First-principles data

According to PET-OMat-S (machine-learned potential), CuSnBi (Fddd) has a lowest optical-branch frequency at the BZ center (negative for an imaginary mode) of 20.02 1/cm.
At the DFT-PBEsol level, CuHgInTe$_{3}$ (#8) shows a lowest optical-branch frequency at the BZ center (negative for an imaginary mode) of 29.23 1/cm.
According to rigid-ion Morse (force field), NiZrO3 (R-3) has a lowest optical-branch frequency at the BZ center (negative for an imaginary mode) of 152.5 1/cm.
At the DFT-r2SCAN level, Sc$_{2}$Ru$_{3}$Co (#166) shows a lowest optical-branch frequency at the BZ center (negative for an imaginary mode) of 114.3 1/cm.
According to PET-MAD-S 1.6+D3(BJ) (machine-learned potential), C7H10O5 (P21) (at 0.5 GPa) has a lowest optical-branch frequency at the BZ center (negative for an imaginary mode) of 49.39 1/cm.
At the DFT-PBEsol level, Fe$_{3}$Ir (#123) shows a lowest optical-branch frequency at the BZ center (negative for an imaginary mode) of 134.6 1/cm.
According to MACE-MPA-0 (machine-learned potential), IrCu$_{6}$ (#12) has a lowest optical-branch frequency at the BZ center (negative for an imaginary mode) of 77.39 1/cm.
According to DFT-PBEsol, CsNa2PO4 (I-42m) has a lowest optical-branch frequency at the BZ center (negative for an imaginary mode) of 88.20 1/cm, a ⟨ε$_{∞}$⟩ of 2.635, an orientationally averaged refractive index in the long-wavelength limit of 1.623 and a birefringence n$_{∥}$ − n$_{⊥}$ relative to the optic axis of 0.013.
According to MACE-MPA-0 (machine-learned potential), Ni$_{5}$CoCu$_{4}$Bi$_{2}$ (#8) has a lowest optical-branch frequency at the BZ center (negative for an imaginary mode) of 61.76 1/cm.
According to PET-MAD-S 1.6 (machine-learned potential), RaSr$_{4}$O$_{5}$ (#12) has a lowest optical-branch frequency at the BZ center (negative for an imaginary mode) of 59.68 1/cm.
At the MACE-MPA-0 (machine-learned potential) level, ordered In$_{0.5}$Al$_{0.5}$Te (#8) shows a lowest optical-branch frequency at the BZ center (negative for an imaginary mode) of 20.28 1/cm.
At the SevenNet-0 (machine-learned potential) level, ordered Ba$_{1.5}$Sr$_{0.5}$SnO$_{3}$ (#164) shows a lowest optical-branch frequency at the BZ center (negative for an imaginary mode) of -129.0 1/cm.
At the DFT-PBEsol level, Rb2CaMgBi2 (P-4m2) shows a lowest optical-branch frequency at the BZ center (negative for an imaginary mode) of 50.16 1/cm.
At the SevenNet-l3i5 (machine-learned potential) level, Pd$_{3}$Cu$_{2}$ (#166) shows a lowest optical-branch frequency at the BZ center (negative for an imaginary mode) of 59.14 1/cm.
At the SevenNet-l3i5 (machine-learned potential) level, ordered PbS$_{0.6}$Se$_{0.2}$Te$_{0.2}$ (#160) shows a lowest optical-branch frequency at the BZ center (negative for an imaginary mode) of 13.76 1/cm.
According to DFT-PBEsol, RbCrTeO$_{6}$ (#149) has a lowest optical-branch frequency at the BZ center (negative for an imaginary mode) of 67.91 1/cm.
At the DFT-HSE06 level, EuCu2Ga2 (P4/nmm) shows a lowest optical-branch frequency at the BZ center (negative for an imaginary mode) of 37.09 1/cm.
At the SevenNet-l3i5 (machine-learned potential) level, Fe$_{8}$Co$_{4}$PbGe$_{3}$ (#215) shows a lowest optical-branch frequency at the BZ center (negative for an imaginary mode) of 67.12 1/cm.
At the PET-OMat-S (machine-learned potential) level, La$_{3}$CuZrS$_{7}$ (#173) shows a lowest optical-branch frequency at the BZ center (negative for an imaginary mode) of 29.64 1/cm.
According to PET-OMat-S (machine-learned potential), ordered Sn$_{0.4}$Ge$_{0.6}$ (#160) has a lowest optical-branch frequency at the BZ center (negative for an imaginary mode) of 31.52 1/cm.
According to MACE-MPA-0 (machine-learned potential), Ga$_{2}$SbB$_{2}$As$_{5}$ (#44) has a lowest optical-branch frequency at the BZ center (negative for an imaginary mode) of 36.01 1/cm.
According to MACE-MPA-0 (machine-learned potential), HfMn$_{3}$Zn$_{8}$ (#156) has a lowest optical-branch frequency at the BZ center (negative for an imaginary mode) of 15.22 1/cm.
At the PET-OMat-S (machine-learned potential) level, Ba2Mg4PbSn3 (P-4m2) shows a lowest optical-branch frequency at the BZ center (negative for an imaginary mode) of 29.97 1/cm.
At the optPBE-vdW level, CaGa$_{2}$Sb (#123) shows a lowest optical-branch frequency at the BZ center (negative for an imaginary mode) of -45.40 1/cm.
According to rVV10, C6H5N3OS (P21) (at 4 GPa) has a lowest optical-branch frequency at the BZ center (negative for an imaginary mode) of 38.10 1/cm.
According to HISS, SrSi$_{4}$O$_{9}$ (#5) has a lowest optical-branch frequency at the BZ center (negative for an imaginary mode) of 68.48 1/cm.
At the PET-OMat-S (machine-learned potential) level, Hf$_{3}$Cr$_{5}$ (#65) shows a lowest optical-branch frequency at the BZ center (negative for an imaginary mode) of 89.20 1/cm.
According to SevenNet-0 (machine-learned potential), PtMnO$_{2}$ (#166) has a lowest optical-branch frequency at the BZ center (negative for an imaginary mode) of -308.9 1/cm.
At the DFT-r2SCAN level, TiFe$_{2}$In (#123) (remark: doubtful: it relaxed to a cell whose proportions differ from the given one's by over 8%) shows a lowest optical-branch frequency at the BZ center (negative for an imaginary mode) of 103.2 1/cm.
According to SevenNet-0 (machine-learned potential), TlRuCrO$_{6}$ (#149) has a lowest optical-branch frequency at the BZ center (negative for an imaginary mode) of 57.68 1/cm.
At the DFT-PBEsol level, TiTaIrCo$_{5}$ (#25) shows a lowest optical-branch frequency at the BZ center (negative for an imaginary mode) of 123.8 1/cm.
At the r2SCAN+D3(BJ) level, C$_{2}$H$_{3}$N (#14) shows a lowest optical-branch frequency at the BZ center (negative for an imaginary mode) of 80.41 1/cm.